Calculated properties

When a Ti atom (in C6H18N3Ti; bonded to 3 N, and to 2 Co of the surface) of the adsorbed product of the step Ti(NMe2)4 → Ti(NMe2)3* + NMe2* on pristine cobalt (0001) substrate (at a coverage of 1.19/nm²) is calculated with r2SCAN ΔSCF on r2SCAN+rVV10 geometries (remark: not checked against measurements; the product may have lower forms; less sure for a transition metal in a compound), the core-level Ti 2p3/2 binding-energy shift (relative to Ti bonded to 4 N in gaseous Ti(NMe2)4, after adding the adsorbate-free surface's work function) is -0.92 eV, the initial-state part of the Ti 2p3/2 shift (relative to Ti bonded to 4 N in gaseous Ti(NMe2)4, after adding the adsorbate-free surface's work function) is 2.12 eV and the final-state (screening) part of the Ti 2p3/2 shift (relative to Ti bonded to 4 N in gaseous Ti(NMe2)4, after adding the adsorbate-free surface's work function) is -3.04 eV.
When a surface Ti atom (bonded to 5 O, and to O of the adsorbate; 0.7 Å below the adsorbate-free surface's top heavy atom) beside intact adsorbed EtCOOH on bare TiO2 anatase (101) surface (at a coverage of 0.86/nm²) is calculated with r2SCAN ΔSCF on r2SCAN+rVV10 geometries (remark: less sure for a transition metal in a compound), the XPS chemical shift of Ti 2p3/2 from the substrate component is 0.13 eV, the initial-state contribution to the Ti 2p3/2 core-level shift relative to the substrate peak is -0.05 eV and the final-state term of ΔEB(Ti 2p3/2) relative to the substrate peak is 0.18 eV.
We ran r2SCAN ΔSCF on r2SCAN+rVV10 geometries on a surface Ti atom (bonded to 8 Si, and to F of the adsorbate; 0.2 Å above the adsorbate-free surface's top heavy atom) beside reacted CF (split into C (on Si and Ti) and F (on Ti)) on clean C54-TiSi2(001) (at a coverage of 0.64/nm²) (remark: its lab check passed, but had no case like this; the thin slab distorts; the surface is metastable, as it has a lower form; other products may be lower) and found that its XPS chemical shift of Ti 2p3/2 from the substrate component is 1.14 eV, its initial-state contribution to the Ti 2p3/2 core-level shift relative to the substrate peak is 1.33 eV and its final-state term of ΔEB(Ti 2p3/2) relative to the substrate peak is -0.19 eV.
We ran RPBE ΔSCF on r2SCAN+rVV10 geometries on a surface Ti atom (bonded to 3 N, and to 2 O of the adsorbate; 0.1 Å above the adsorbate-free surface's top heavy atom) beside reacted RuO4 (split into Ru (on Ti) and 4 × O (on Ti)) on bare TiN(111), ending in Ti (at a coverage of 1.08/nm²) (remark: its lab check passed, but had no case like this; other products may be lower) and found that its XPS chemical shift of Ti 2p3/2 from the substrate component is 0.08 eV.
We ran HSE06 ΔSCF on r2SCAN+rVV10 geometries on a Ti atom (bonded to 4 O, and to O of the surface) of intact adsorbed Ti(OiPr)4 on pristine MgO(100) (at a coverage of 0.57/nm²) (remark: not checked against measurements; less sure, as electrons probably drifted into a level that the hole pulls down; less sure for a transition metal in a compound) and found that its core-level Ti 2p3/2 binding-energy shift (relative to Ti bonded to 4 O in gaseous Ti(OiPr)4) is -0.42 eV.
When a Ti atom (in Cl3Ti; bonded to 3 Cl, and to 2 O of the surface) of the adsorbed product of the step O-H* + TiCl4 → O-TiCl3* + HCl on hydroxylated monoclinic ZrO2(-111), with 4.5 bridging OH per nm² (coverage 0.75 per nm²) is calculated with HSE06 ΔSCF on r2SCAN+rVV10 geometries (remark: not checked against measurements; the product may have lower forms; less sure, as electrons probably drifted into a level that the hole pulls down; less sure for a transition metal in a compound), the Ti 2p3/2 chemical shift referenced to the titanium atom bonded to 4 Cl in the free TiCl4 molecule is -2.76 eV.
When a Ti atom (in C4H12N2Ti; bonded to 2 N, and to 3 Ir of the surface) of the adsorbed product of the step Ti(NMe2)3* → Ti(NMe2)2* + NMe2* (earlier: Ti(NMe2)4 dissociates at its bond to NMe2) on pristine iridium (111) substrate (at a coverage of 0.98/nm²) is calculated with PBEsol ΔSCF on r2SCAN+rVV10 geometries (remark: not checked against measurements; the product may have lower forms; less sure for a transition metal in a compound), the core-level Ti 2p3/2 binding-energy shift (relative to Ti bonded to 4 N in gaseous Ti(NMe2)4, after adding the adsorbate-free surface's work function) is -0.15 eV.
When a Ti atom (bonded to 4 Cl, and to As of the surface) of intact adsorbed TiCl4 on bare GaAs(110) (coverage 0.74 per nm²) is calculated with HSE06 ΔSCF on r2SCAN+rVV10 geometries (remark: not checked against measurements; less sure, as electrons probably drifted into a level that the hole pulls down; less sure for a transition metal in a compound), the Ti 2p3/2 chemical shift referenced to the titanium atom bonded to 4 Cl in the free TiCl4 molecule is -3.79 eV.
We ran r2SCAN ΔSCF on r2SCAN+rVV10 geometries on a Ti atom (in Br4Ti; bonded to 4 Br, and to 4 Mo of the surface) of reacted TiBr4 (split into Br2Ti (on Mo) and 2 × Br (on Mo)) on pristine molybdenum (110) substrate (at a coverage of 0.89/nm²) (remark: not checked against measurements; other products may be lower; less sure for a transition metal in a compound) and found that its XPS chemical shift of Ti 2p3/2 vs. Ti bonded to 4 Br in TiBr4(g) (adsorbate-free surface work function added) is -5.31 eV, its titanium 2p3/2 chemical shift (initial-state part, relative to titanium bonded to 4 Br in TiBr4 vapour, after adding the work function of the surface without adsorbates) is -2.09 eV and its final-state (FS) term of the Ti 2p3/2 CLS (ref. Ti bound to 4 Br in TiBr4 gas, adsorbate-free surface WF added) is -3.22 eV.
When a Ti atom (in C9H21O3Ti; bonded to 3 O, and to 3 O of the surface) of the adsorbed product of the step O-H* + Ti(OiPr)4 → O-Ti(OiPr)3* + iPrOH on a-Ta2O5 functionalized with OH at 4.7 groups/nm² (at a coverage of 0.79/nm²) is calculated with PBEsol ΔSCF on r2SCAN+rVV10 geometries (remark: not checked against measurements; one small patch, and a learned potential made the glass; the surface is metastable, as it has a lower form; the product may have lower forms; less sure for a transition metal in a compound), the core-level Ti 2p3/2 binding-energy shift (relative to Ti bonded to 4 O in gaseous Ti(OiPr)4) is 0.01 eV.